Computed values

Compound	Space group	System	Method	¹⁴N quadrupole coupling constant e²qQ/h [MHz]	net spin within the atom's Voronoi cell [electrons]
wurtzite AlN	P63mc	Hf on Al's site, charge 0, spin 1/2, about Cs symmetry, nucleus: N with 3 Al at 1.87 to 1.90 Å and 1 Hf at 2.12 Å, 2.12 Å from the atom with the most spin	r2SCAN on HSE06 geometries	-0.80	0.036